compound	symmetry	case	method	remark	result
monoclinic HfO2	P21/c	Al on Hf's site next to Ta on Hf's site	HSE06	the host may rearrange around Al_Hf–Ta_Hf(+2)	M_tot (q = +2) 2 μB
rhombohedral H12K2N6Sn	R-3, no. 148	O dopant on a N site, atomic chemical potentials pinned by the products of host decomposition	r2SCAN with HSE06 band edges	further charges may be stable	defect formation energy at the valence band maximum (q = +1) -1.65 eV; defect formation energy at the valence band maximum (q = -1) 4.79 eV
AgCuCdSiSe4	I-4	Si vacancy, in the growth that favours it most	r2SCAN with HSE06 band edges	further charges may be stable	defect formation energy at the valence band maximum (q = -4) 8.22 eV
triclinic Cl8Cu2HfNa	P-1, no. 2	-	r2SCAN+rVV10	-	computed band gap 0.44 eV
InSiO3	P-31m	N on O's site	r2SCAN with HSE06 band edges	-	(0/-) acceptor level above the valence band 2.06 eV; (0/-) acceptor level below the conduction band 2.30 eV
monoclinic Ba2O17P6(10-1) slab	P2_1, no. 4	terminated by O (out of BaO), with a half layer of O, a half layer of O, P, O, Ba (out of BaO) and O beneath, from the bulk band edges	HSE06	-	conduction band minimum below the vacuum level 2.60 eV
monoclinic Al7InN8(001) slab	Cm, no. 8	InAlN2-terminated, with Al2N2 beneath, from the bulk band edges	HSE06	-	ionization energy 5.92 eV
SrZn2AlGe	Imm2	(011) surface, ending in Zn over Zn and Ge and, on the other side, ending in Sr over Al	r2SCAN	-	mean surface energy γ 0.97 J/m^2; mean direction-averaged surface stress (tensile positive) 0.6 N/m
orthorhombic Cu2HgS2Se2Si	Fmm2, no. 42	Cu vacancy, under the most favorable growth conditions for the defect	r2SCAN with HSE06 band edges	-	defect formation enthalpy with the Fermi energy at midgap 0.36 eV
Rb2Na3ReO6	C2/m	Na on Rb's site, in the growth that favours it most	r2SCAN with HSE06 band edges	-	defect formation energy at the valence band maximum (q = +2) -1.84 eV; defect formation energy at the valence band maximum (q = +1) -1.24 eV; defect formation energy at the valence band maximum (q = 0) -0.02 eV; defect formation energy at the valence band maximum (q = -1) 3.67 eV
B20 CrSi	-	Cr–Si exchange defect, charge: 0	r2SCAN	-	defect formation energy E_form of a closely spaced antisite pair 1.49 eV
wurtzite CdS	P63mc	N on S's site	HSE06	-	ZPL position for electron capture by a center of charge 0 1.59 eV; Franck–Condon shift for electron capture at charge 0 0.56 eV; mean phonon energy ħω for electron capture at q = 0 27 meV; Huang–Rhys factor (lower bound) for electron capture in the 0 charge state 20.8; classical energy barrier to non-radiative electron capture by the defect in charge state 0 0.48 eV; PL band maximum ħω_max for radiative capture of a CBM electron in charge state 0 1.03 eV